## HPN2 in #19
PBEsol results
formation energy: -0.49 eV per atom

## Sr3MnN3 in Cmcm, Zn substituting for Mn, 1 in 4
r²SCAN results
net spin moment of the cell: 2.998 μB
largest spin moment on one atom: 1.671 μB

## IrBa6O2 in #12
PBEsol results
remark: without LO-TO splitting
highest zone-center phonon frequency: 354 cm⁻¹

## VFe2Pt2 in C2/m, (100) surface, 8.9 Å film
r²SCAN results
remark: doubtful
density of states within about 0.2 eV of the Fermi level: 0.704 states/eV per atom
spin polarisation near the Fermi level: -44.70 %
largest spin moment on one atom: 3.206 μB

## Li2HPS4 in #1
HSE06 results
calculated band gap: 3.72 eV

## ZnMgGe2P4 in #82
SCAN+rVV10 results
mean electron effective mass: 0.23 electron masses

## Mo5Nb3 in #229
r²SCAN results
density of states within about 0.4 eV of the Fermi level: 0.546 states/eV per atom

## A15 V3Pd in Pm-3n, Cd substituting for V, 1 in 24
HSE06 results
density of states within about 0.4 eV of the Fermi level: 0.761 states/eV per atom

## GaHf6Sb2 in #189
MACE-MPA-0 (machine-learned potential) results
lowest optical phonon at the zone centre (negative if imaginary): 63.80 cm⁻¹

## TcRb2Cl2Br4 in #139, (101) surface plane, 5.8 Å slab
PBEsol results
work function: 5.10 eV

## Rh2MoZr3 in #164
r²SCAN results
density of states within about 0.4 eV of the Fermi level: 0.531 states/eV per atom

## TiHfP in #157, neutral vacancy on the P sublattice (VP) (next to 6 Hf and 3 Ti), 27 atoms/cell
EV93 results
density of states within about 0.4 eV of the Fermi level: 0.707 states/eV per atom

## Y2MnPt3Al4 in C222, Tl substituting for Al (site 2 of 3), 1 in 12
r2SCAN+rVV10 results
density of states within about 0.4 eV of the Fermi level: 0.568 states/eV per atom
spin polarisation near the Fermi level: -3.45 %
net spin moment of the cell: 10.09 μB
largest spin moment on one atom: 3.762 μB

## AgPdSrSi2 in #119
PBEsol results
remark: without LO-TO splitting
highest zone-center phonon frequency: 361 cm⁻¹

## Ir2BaBAs in #107, (100) surface plane, 7.9 Å slab
HSE06 results
calculated band gap: 0.00 eV

## CaMnOS in Cmc21
PBEsol results
remark: not the ground state
lowest optical phonon at the zone centre (negative if imaginary): 76.28 cm⁻¹

## SnZr2 in #140, (101) surface plane, 4.4 Å slab
r²SCAN results
work function: 3.87 eV

## hexagonal Sb2Te, Sb-site Be (BeSb) (site 1 of 3), 1-in-24 replacement
MACE-MPA-0 (machine-learned potential) results
remark: doubtful: it includes the strain energy of another functional's geometry
substitution energy: 1.28 eV

## TcV in #221, (110) surface plane, 4.2 Å slab
HSE12s results
work function: 4.56 eV

## Pd3Pt4Mn in #139, neutral Pt-on-Mn antisite defect (PtMn), 32-atom cell, chemical potentials of the pure elements
r²SCAN results
formation energy: 1.93 eV

## ScPt4Al3 in R-3m, neutral Pt-on-Sc antisite, 32-atom cell
HSE12s results
density of states within about 0.4 eV of the Fermi level: 0.249 states/eV per atom

## Co2RuTa in #139, (100) surface plane, 3.7 Å slab
HSE06 results
density of states within about 0.2 eV of the Fermi level: 0.625 states/eV per atom
spin polarisation near the Fermi level: 25.47 %
largest spin moment on one atom: 1.857 μB

## CoRhF6 in R-3, (11-20) surface, 9.9 Å film
HISS results
largest spin moment on one atom: 3.361 μB

## Mg3N2 in #167, (11-20) surface plane, 5.4 Å slab
HSE06 results
surface energy: 1.60 J/m²

## Ag3Au2La4 in #164, (10-10) surface plane, 8.8 Å slab
BLYP results
work function: 2.22 eV

## BiCaLi in #62, (100) surface plane, 15.4 Å slab
r²SCAN results
electron affinity: 2.70 eV

## Cd5MgTe6 in #8, (010) surface plane, 20.6 Å slab
PBEsol results
surface energy: 0.27 J/m²

## TiRbSe2, (001)-oriented film, thickness t ≈ 8 Å (ordered-cell indices), S substitution at the outermost Se sites
SCAN+rVV10 results
largest spin moment on one atom: 0.856 μB

## Ag7Pd2 in #162, (10-10) surface plane, 17.0 Å slab
r²SCAN results
mean distance to the nearest neighbour: 2.806 Å
distance between the film's outermost nuclei: 15.72 Å
shortest distance between two atoms: 2.717 Å

## TaLi3O4 in #12, neutral vacancy on the O sublattice (VO) (next to 5 Li and 1 Ta), 48 atoms/cell
PBEsol results
remark: doubtful: the moment doesn't fit the electron count, so bands are partly filled on this k-mesh
net spin moment of the cell: 0.667 μB
largest spin moment on one atom: 0.155 μB

## K2PtC6N6 in P-31m, As substituting for C, 1 in 18
r²SCAN results
net spin moment of the cell: 1 μB
largest spin moment on one atom: 0.521 μB

## PtRhMo2 in #123, neutral B interstitial (B_i), 32 atoms/cell
r²SCAN results
density of states within about 0.4 eV of the Fermi level: 0.690 states/eV per atom